{"formula": "Cd5S2Se2Te", "sg": "Imm2", "xc": "PET-MAD-S 1.6 (machine-learned potential)", "G_VRH [GPa]": 15.61, "Young's modulus (Voigt–Reuss–Hill average) [GPa]": 42.40, "Poisson's ratio (Hill)": 0.358, "longitudinal wave speed cL in a polycrystal [km/s]": 3.650, "transverse wave speed cT in a polycrystalline solid [km/s]": 1.715, "Debye temperature from elastic constants [K]": 188.1}
{"formula": "Ca3LaO9Y3", "sg": "R3", "xc": "MACE-MPA-0+D3(BJ) (machine-learned potential)", "G_VRH [GPa]": 40.21, "Young's modulus (Voigt–Reuss–Hill average) [GPa]": 106.9, "C11 [GPa]": 184.7, "C12 [GPa]": 88.05, "C13 [GPa]": 49.07, "C33 [GPa]": 199.3}